Simulation summary

Crystal; Theory; H-I distance (new bond, second product) [Å]; MBO of the newly formed H–I bond in product 2
the gas-phase silylation HfI4 + SiH2Cl2 → Hf(SiHCl2)I3 + HI; ωB97X-D3(BJ); 1.61; 0.99
silyl-transfer reaction NbI5 + SiH2Cl2 → Nb(SiHCl2)I4 + HI in the gas phase; ωB97X-D3(BJ); 1.61; 0.99